Calculations on a-Si0.5K0.29B0.21Ox with r²SCAN+rVV10 (remark: a learned potential made the glass) yield a mean bond length of 2.114 angstrom and a formation energy per atom of -2.73 eV per atom. With r²SCAN+rVV10, we obtain for a-B0.38Na0.34Si0.28Ox (remark: a learned potential made the glass) a mean bond length of 1.892 angstrom and a formation energy per atom of -2.59 eV per atom. With r²SCAN+rVV10, we obtain for amorphous B44Si39Ca17 oxide (remark: a learned potential made the glass) a mean bond length of 1.755 angstrom and a formation energy per atom of -2.84 eV per atom. With r²SCAN+rVV10, we obtain for amorphous Si62K29B9 oxide (remark: a learned potential made the glass) a mean bond length of 2.104 angstrom and a formation energy per atom of -2.81 eV per atom. Calculations on a-Si-B-Mg-O-N (cation ratio Si:B:Mg = 48:27:25, N/(N+O) = 0.1) with r²SCAN+rVV10 (remark: a learned potential made the glass) yield a mean bond length of 1.708 angstrom and a formation energy per atom of -2.65 eV per atom. Calculations on a-Si0.5K0.3Al0.1B0.1Ox with r²SCAN+rVV10 (remark: a learned potential made the glass) yield a mean bond length of 2.156 angstrom and a formation energy per atom of -2.83 eV per atom. Calculations on a-Si-B-Mg-O-N (cation ratio Si:B:Mg = 51:27:22, N/(N+O) = 0.15) with r²SCAN+rVV10 (remark: a learned potential made the glass) yield a mean bond length of 1.698 angstrom and a formation energy per atom of -2.53 eV per atom.